Q: What does harmonic transition-state theory on rev-vdW-DF2 give for the reaction HCl* → Cl* + H* on Si-terminated PtSi(011) (axes b < a < c) precovered with 10.1 Si per nm² (1.58 nm² of surface per periodic cell) (remark: this method missed its lab check on clean surfaces' barriers)?
A: The log10(k$_1$/s⁻¹), forward step, T = 200 °C is 12.2, the log10(k$_1$/s⁻¹), forward step, T = 300 °C is 12.2, the log10(k$_1$/s⁻¹), forward step, T = 400 °C is 12.2, the lg(k$_{rev}$/s⁻¹) at 300 °C, site-normalised, unit coverages is -0.6 and the log10 of the reactive sticking coefficient at 300 °C is -0.1.

Q: What does G0W0@ωB97X-D3(BJ)//ωB97X-D3(BJ) give for gaseous GaCl2(hfac) (name: dichloro(hexafluoroacetylacetonato)gallium) (remark: not checked against measurements)?
A: The E$_B$ of occupied level 32 (numbered from the HOMO, degenerate levels grouped) is 39.0 eV.

Task: estimate the rev-vdW-DF2 result for Ni(CH$_2$CHCH$_2$)$_2$ on Ni/Si-terminated NiSi(111) with 5.2 preadsorbed CH$_3$ per nm² (1.16 nm² of surface per periodic cell) (remark: this method missed its lab check on clean surfaces; it binds differently on the clean surface).
Answer: coverage-induced change in adsorption energy from the clean surface (positive if weaker) 2.73 eV

Task: estimate the rev-vdW-DF2 result for CO/θ-CuAl$_2$(101) (Al/Cu-terminated) (1.41 nm² of surface per periodic cell) (remark: not checked against measurements; at best metastable in rev-vdW-DF2; a forced packing, past saturation).
Answer: integral adsorption energy per adsorbate at 15.6 nm⁻² (negative if bound) -0.50 eV

Q: What does optB86b-vdW on r²SCAN geometries give for an Y$_{Ir}$ center in IrSi (iridium monosilicide) (space group Pnma, #62) (Δμ$_i$ ≤ 0 and vacancy E$_f$ ≥ 0 as the only bounds on the rich limits, no limits from other compounds) (remark: not checked against measurements)?
A: The dissolution energy of Y from bulk Y (Ir-rich) is 0.76 eV and the dissolution energy of Y from bulk Y (Si-rich) is -0.54 eV.

Task: estimate the r²SCAN on r²SCAN+rVV10 geometries result for reacted F2 (split into 2 × F (on Cu)) on bare (100)-oriented copper surface (adsorbed at a surface density of 0.99 × 10¹⁴ per cm²) (remark: other products may be lower).
Answer: work function Φ of the adsorbate/substrate system 5.14 eV

Task: estimate the HSE06 ΔSCF on r²SCAN+rVV10 geometries result for a C atom (in C3H7O; bonded to 3 H and C; one of 2 alike) of reacted iPrOH (split into C3H7O (on Si) and H (on O)) on dehydrated a-SiO$_2$ (strained, exposed Si sites, 1.4 free OH nm⁻²) (adsorbed at a surface density of 0.69 × 10¹⁴ per cm²) (remark: not checked against measurements; one small patch, and a learned potential made the glass; the surface is metastable, as it has a lower form; other products may be lower).
Answer: C 1s core-level shift (CLS) relative to C bonded to 3 H and C in gas-phase iPrOH, averaged over 2 such atoms -0.25 eV

Task: estimate the G0W0@ωB97X-D3(BJ)//ωB97X-D3(BJ) result for gaseous BMe(NMe2)2 (name: bis(dimethylamino)(methyl)borane).
Answer: E$_B$ of occupied level 1 (numbered from the HOMO, degenerate levels grouped) 8.0 eV, E$_B$ of occupied level 2 (numbered from the HOMO, degenerate levels grouped) 9.5 eV, E$_B$ of occupied level 3 (numbered from the HOMO, degenerate levels grouped) 11.5 eV, E$_B$ of occupied level 4 (numbered from the HOMO, degenerate levels grouped) 12.4 eV, E$_B$ of occupied level 5 (numbered from the HOMO, degenerate levels grouped) 12.8 eV and E$_B$ of occupied level 6 (numbered from the HOMO, degenerate levels grouped) 13.2 eV

Task: estimate the PBEsol at r²SCAN's lattice result for Si on Al's site next to Y on Al's site in wurtzite AlN (space group P63mc) (charge 0, C1 symmetry).
Answer: mean Si–N distance (defect Si to 3 N neighbours) 1.793 Å

Task: estimate the DFT-LDA result for polar orthorhombic (Pca21) HfO$_2$ with Ce on 12.5% of the cation sites ((111)-oriented film at +2% biaxial strain, single Hf$_{28}$Ce$_4$O$_{64}$ special quasirandom structure, lowest unconstrained polarization-switching path found for 32 formula units) (remark: not checked against measurements).
Answer: polarization reversal barrier 30.9 meV per formula unit

Task: estimate the HSE06 on r²SCAN geometries result for an In atom (bonded to 5 O; 3.57 Å from the defect) at interstitial H (charge -1; as a hydroxyl; nearest metals Zn at 2.2 Å, Zn at 2.4 Å, Zn at 2.5 Å, In at 3.0 Å and In at 3.1 Å) in amorphous oxide with a metal composition of In:Ga:Zn = 3:2:1 (remark: such values missed their lab check, which had only other elements; a learned potential made the glass; the structure isn't a minimum in HSE06; it may ionize in a larger cell; metals trap two of the electrons, and in HSE06 such forms are almost never as stable as charge +1).
Answer: ¹¹⁵In quadrupole coupling C_Q (eQV_zz/h) -122 MHz

Q: What does rev-vdW-DF2 give for an ordered monolayer of the thiol C12H10S (R-SH → RS* + H*, R = biphenyl-4-yl, H* on a surface anion) on bare rutile TiO2(110) (2.61 molecules per nm², 1 per cell) (remark: this kind of calculation missed its lab check; sensitive to the slab's thickness; such tilts were far too large)?
A: The tilt angle of the tails relative to the surface normal is 54 °.

Q: What does r²SCAN ΔSCF on r²SCAN+rVV10 geometries give for a Si atom (bonded to 2 H and 2 I) of intact adsorbed SiH2I2 on bare Co(0001) (coverage 1.19 per nm²) (remark: not checked against measurements; at best metastable, as a reacted form is lower)?
A: The work-function-corrected Si 2p3/2 BE shift (adsorbate-free surface Φ added) relative to Si coordinated by 2 H and 2 I in gas-phase SiH$_2$I$_2$ is -2.32 eV, the Si 2p3/2 core-level shift excluding final-state screening (vs. Si coordinated to 2 H and 2 I in SiH$_2$I$_2$ gas, adsorbate-free substrate work function added) is 1.07 eV and the final-state (screening) part of the Si 2p3/2 shift (relative to Si bonded to 2 H and 2 I in gaseous SiH2I2, after adding the adsorbate-free surface's work function) is -3.39 eV.

Task: estimate the DD-PBE0 on HSE06 geometries result for vanadium (V, which isn't a vacancy) on Si's site next to a vacancy of C in 4H-SiC (space group P63mc) (4H polytype, charge +2, spin 1/2, on the hexagonal site of C and the quasi-cubic site of Si, about Cs symmetry, nucleus: C with 3 Si at 1.88 to 1.90 Å and 1 V at 1.93 Å, 1.93 Å from the atom with the most spin, mean of 2 alike).
Answer: isotropic HFCC for ¹³C -16.1 MHz, ¹³C anisotropic hyperfine parameter b (A∥ = a + 2b) -1.79 MHz and site spin magnetisation (Voronoi-cell integration) -0.034 electrons

Q: What does hybrid DFT (HSE06) give for V$_{O}$–V$_{O}$ in theta-alumina (space group C2/m, #12) (charge +1, spin 1/2, on the O site with 3 Al at a mean 1.83 Å and the O site with 3 Al at a mean 1.79 Å, about C1 symmetry, nucleus: Al with 5 O at 1.83 to 1.96 Å, 3.23 Å from the atom with the most spin) (remark: this charge is never the stable one; the isotropic part lacks core polarization)?
A: The ²⁷Al isotropic hyperfine coupling constant is 31.3 MHz and the axial part b of the aluminum-27 hyperfine interaction (A∥ = A$_{iso}$ + 2b) is 3.35 MHz.

Q: What does LAK on r²SCAN geometries give for an O atom (bonded to 2 In and 2 Zn at 1.94 to 2.23 Å) in indium zinc oxide (amorphous, 1 In per 2 Zn) (quenched structure 4, no defects) (remark: such values missed their lab check; a learned potential made the glass; the sign means little, as η is near 1)?
A: The ¹⁷O quadrupolar coupling constant C_Q is 1.85 MHz.

Task: estimate the hybrid DFT (HSE06) result for an O vacancy near the Al$_2$O$_3$/In-terminated InAs(001) interface (1.1 Å into the amorphous Al2O3 from interface 2, the lower cation-terminated (001) face of InAs against Al2O3, at a site bonded to 2 Al + 1 In) (remark: one site in one model).
Answer: net magnetic moment (spin only) in charge state +1 1 Bohr magnetons, minimum Al-In distance across the vacancy (q = +1) 3.07 Å and largest local magnetic moment by Hirshfeld analysis, on In, charge state +1 0.32 Bohr magnetons

Q: What does DFT (r2SCAN) give for an Au$_{i}$ center in GaN (gallium nitride) (charge +1, atom: Ga with 3 N at 1.87 to 2.05 Å, 1 Au at 2.26 Å and 2 Ga at 2.53 Å, part of the defect)?
A: The QTAIM atomic charge of Ga in the ground state is 1.49 e and the Bader charge difference Δq of Ga (defective minus pristine crystal) is -0.12 e.

Q: What does PBEsol ΔSCF on r²SCAN+rVV10 geometries give for a C atom (in C4H10AlO; bonded to 3 H and Al) of reacted AlMe2(OiPr) (split into C4H10AlO (on Ge and Si) and CH3 (on Si)) on p(2×2) asymmetric-dimer phase of clean Si$_{0.5}$Ge$_{0.5}$(100) (adsorbed at a surface density of 0.82 × 10¹⁴ per cm²) (remark: not checked against measurements; one random arrangement of the alloy; other products may be lower)?
A: The chemical shift of the carbon 1s binding energy relative to carbon bound to 3 H and Al in dimethylaluminium isopropoxide vapour is -0.84 eV.

Q: What does DFT (PBEsol) give for the band of the Hf-O stretch of OH bonded to two Hf (the lower in wavenumber of 2 such; one mode per cell) at the reacting site before the step O-HfCl3* + H2O → O-HfCl2(OH)* + HCl (earlier: HfCl4 binds at O-H and loses Cl as HCl) on hydroxylated m-HfO$_2$(-111) with 2.3 terminal and 2.3 bridging OH groups per nm² (cell covering 1.3 square nanometres)?
A: The avg. bond length (stretching bonds) is 2.143 Å.

Q: What does r²SCAN+rVV10 give for the reaction Si-O + NH3 → Si-NH2 + H-O of one molecule with one Si-O bond in amorphous ZrSiO4 (at one 1.67 Å bond picked for a low transition state, with the attacked Si bonded to 4 O, and the leaving O to 1 Si and 2 Zr at angles of 98° and 105° to the bond) (remark: not checked against measurements; a learned potential made the glass; other bonds change too; the search is unsure in glasses with a metal)?
A: The pre-reaction complex (PRC) formation energy from the free gas molecule and the empty glass host is -1.13 eV.

Q: What does ωB97M-V//ωB97X-D3(BJ) give for the Co(CO)$_2$(NO)···HBr precursor complex on the gas-phase oxidative-addition pathway to CoHBr(CO)$_2$(NO) (in the singlet electronic state) (remark: not checked against measurements; spin-contaminated)?
A: The enthalpy change from the free reactants at 298 K is -35.4 kJ mol⁻¹.

Task: estimate the hybrid DFT (HSE06) result for a vanadium atom occupying a Si lattice site in sinoite (disilicon dinitride oxide) (charge -1, spin 1, about C1 symmetry, nucleus: V with 1 O at 1.81 Å and 3 N at 1.92 to 1.95 Å, part of the defect and with the most spin) (remark: not checked against measurements).
Answer: eQV_zz/h (⁵¹V) 1.24 MHz and EFG asymmetry (V$_{xx}$ − V$_{yy}$)/V$_{zz}$ 0.82

Q: What does DFT (r2SCAN) give for Se$_{As}$–V$_{As}$ in GaAs (gallium arsenide) (N↑ − N↓ equivalent to 1 μB at q = -1 and 0 μB at q = -2, higher-lying local minimum at q = -1) (remark: one charge is never the lowest (negative U); the same atoms are lower as another defect; it has rearranged away from the named sites; this method missed its lab check)?
A: The (2−/−) defect level above the top of the valence band is 0.46 eV and the (2−/−) defect level below the bottom of the conduction band is 0.49 eV.

Task: estimate the r²SCAN with semicore states result for an O atom (bonded to 2 Ga and 1 Zn at 1.84 to 2.03 Å) in amorphous oxide with a metal composition of In:Ga:Zn = 1:1:2 (quenched structure 8, no defects) (remark: such values missed their lab check; a learned potential made the glass).
Answer: ¹⁷O quadrupolar coupling constant C_Q 3.91 MHz

Q: What does PBEsol + defect scattering theory give for interstitial C next to a vacancy of Ti in Ti5Si3 (space group P63/mcm) (vacancy on the 6g Ti site) (remark: not checked against measurements; only the initial slope, as a whole at.% may add far less; probably only metastable against splitting into two defects)?
A: The orientationally averaged specific residual resistivity (dilute limit) is 97.5 μΩ cm per at.%.

Task: estimate the LAK on r²SCAN geometries result for an O atom (bonded to 2 In and 1 Zn; 1.93 Å from the defect) at an O vacancy holding two H (charge +2; as one H on metal and a hydroxyl; the missing O was bonded to 2 In and 1 Ga; nearest metals Ga at 1.7 Å, In at 2.3 Å, In at 2.9 Å, In at 3.3 Å and Zn at 3.4 Å) in amorphous oxide with a metal composition of In:Ga:Zn = 3:1:1 (remark: such values missed their lab check; a learned potential made the glass; includes a lasting rearrangement of the glass).
Answer: ¹⁷O quadrupolar coupling constant C_Q -4.57 MHz

Task: estimate the LAK on r²SCAN geometries result for MgZnO$_2$ (Pmc2₁) containing 6.6×10²⁰ cm⁻³ Al dopants on Mg sites (Al occupancy of 3.12% of the Mg sites) (atomically ordered alloy, neutral dopants on a regular lattice, r2SCAN cell of the dopant-free crystal, SOC off) (remark: not checked against measurements).
Answer: number of conduction electrons per impurity atom 1

Task: estimate the HSE06 on r²SCAN geometries result for a Zn atom (bonded to 4 O; to 5 O without the defect; 3.56 Å from the defect) at two interstitial H from a split H2 (charge 0; as one H on metal and a hydroxyl; the metals nearest to either H are In at 1.8 Å, In at 2.6 Å, In at 2.6 Å, In at 2.6 Å and In at 2.7 Å) in amorphous oxide with a metal composition of In:Ga:Zn = 4:1:1 (remark: such values missed their lab check; a learned potential made the glass).
Answer: C_Q (e²qQ/h) of ⁶⁷Zn 51.4 MHz

Task: estimate the LAK on r²SCAN geometries result for a Ga atom (bonded to 4 O; 3.56 Å from the defect) at an O vacancy holding two H (charge +2; as one H on metal and a hydroxyl; the missing O was bonded to 1 In and 2 Ga; nearest metals Ga at 1.9 Å, In at 1.9 Å, Ga at 3.1 Å, Ga at 3.2 Å and Ga at 3.6 Å) in amorphous In-Ga-Zn oxide (In:Ga:Zn = 2:3:1) (remark: such values missed their lab check; a learned potential made the glass; includes a lasting rearrangement of the glass).
Answer: ⁷¹Ga NMR quadrupolar coupling parameter C_Q -17.6 MHz

Task: estimate the DFT (r2SCAN) result for a Ga atom (neighbours O at 1.83, 1.83, 1.86 and 1.90 Å; nearest metal Ga at 3.07 Å) in Ga$_2$O$_3$ (amorphous) (quenched structure 5, no defects) (remark: not checked against measurements; a learned potential made the glass).
Answer: initial-state Ga 1s core-level binding energy shift relative to the Ga average in the defect-free film 0.13 eV

Q: What does r²SCAN+rVV10//rev-vdW-DF2 give for CH$_2$CCH adsorbed on Al/Cu-terminated η2-CuAl(001) (axes b < c < a) (remark: the same calculation in rev-vdW-DF2 missed its lab check)?
A: The ΔE$_{form}$ (ref. CH$_4$(g) and H$_2$(g)) is 3.83 eV.